Calculated properties

a Σ11(332) grain boundary in Mo / PET-MAD (a learned potential) / boundary energy 1.784 J/m² / excess volume 0.170 Å
a Σ5 twist (100) grain boundary in Cu, second form / r2SCAN / boundary energy 1.035 J/m² / excess volume 0.430 Å / specific resistance 0.186 fΩ m²
(11$\bar{2}$4) GB in Ru (model 2) / r2SCAN / boundary energy 2.08 J/m² / excess volume 0.269 Å / specific resistance 0.73 fΩ m²